First-principles data

Calculations on Cl trapped at a vacancy of Al in cubic CoAl (Pm3̄m, cubic) (Cl with 8 Co and 1 Al neighbors) with RPBE on rescaled r2SCAN geometries (remark: not checked against measurements; run without spin, though r2SCAN would give the crystal moments; the small cell strains the interstitial, raising its energy) yield a binding energy of interstitial Cl to the vacancy (positive if they attract, without zero-point energy) of 4.80 eV and a binding energy of interstitial Cl to the vacancy (positive if they attract, with zero-point energy from r2SCAN) of 4.83 eV.